Computed values

Formula, Space group, Theory, Remark, Formation energy [eV/atom]
AgAsF4, "Pmn2_1, orthorhombic", AM05, doubtful: it includes the strain energy of another functional's geometry, -1.6
O11Sr4Zr4, "Amm2, orthorhombic", MACE-MPA-0 (machine-learned potential), -, -3.2
ordered Cs1.5Rb0.5O, "P-4m2, tetragonal", r²SCAN, -, -1.0
InSbTe2, "P4/mmm, tetragonal", r²SCAN, -, -0.2
Ca3NiN3, Cmcm, AM05, doubtful: it includes the strain energy of another functional's geometry, -0.8
Al4Li3Mg, "P-4m2, tetragonal", GGA-PBEsol, -, -0.1
Al4As6B3Sb, "Imm2, orthorhombic", GGA-PBEsol, -, 0.0
ordered Pb2SnS0.5Te2.5, "P3m1, trigonal", GGA-PBEsol, -, -0.4
Co2La2Mg, "Cmmm, orthorhombic", r²SCAN, doubtful: it includes the strain energy of another functional's geometry, 0.0
C10H15N3S8, "P1, triclinic", SevenNet-0+D3(BJ) (machine-learned potential), -, -0.1
ordered Ba0.5Sr0.5WO4, "I-4, tetragonal", HSE, -, -2.7
AlCoPtTi, "P4_222, tetragonal", GGA-PBEsol, -, -0.7
O2SbTi3, "P-3m1, trigonal", RPA@r2SCAN, -, -1.7
C14H12N2S4, P-1, SevenNet-l3i5 (machine-learned potential), doubtful: it includes the strain energy of another functional's geometry, 0.0
FH5Rb2Sn, "I4mm, tetragonal", HSE, -, -0.5
GaIn6Sb7, "R3, rhombohedral", GAM, -, -0.1
PbSn4S2Te3, I4/mmm, BEEF-vdW, doubtful: it includes the strain energy of another functional's geometry, -0.3
Ge3SnC4, Pm, LAK, doubtful: it includes the strain energy of another functional's geometry, 1.0
Ga4Fe4N, I4/mmm, MACE-MPA-0 (machine-learned potential), -, 0.1
Co2Fe2Ga, "R-3m, rhombohedral", GGA-PBEsol, -, -0.2
Bi3Ga4Sb, "I4mm, tetragonal", MS-B86bl, -, 0.1
NaLiTlPO4, I-4, DFT-LDA, doubtful: it includes the strain energy of another functional's geometry, -2.2
HgPb2Sr4, "R-3m, rhombohedral", r²SCAN, -, -0.7
InNi4SbSn2, "Pmm2, orthorhombic", PET-OMat-S (machine-learned potential), -, -0.1
GeLaN2O2Sc, "P3m1, trigonal", MACE-MPA-0 (machine-learned potential), -, -1.8
Al2As3Bi3Ga4, "P3m1, trigonal", WC, -, -0.1
AlHfNiPd, "P6_3mc, hexagonal", RPA@r2SCAN, -, -0.7
In2LaNiPt, "P4/nmm, tetragonal", r²SCAN, doubtful: it includes the strain energy of another functional's geometry, -0.7
ScTlS2, R-3m, r²SCAN, -, -1.6
CsPbInCl6, P312, PBEsol+D3(BJ), doubtful: it includes the strain energy of another functional's geometry, -1.4
AlBiHRb, "R3m, rhombohedral", r²SCAN, -, -0.3
RbTlSc2Te4, P-6m2, rSCAN, doubtful: it includes the strain energy of another functional's geometry, -1.3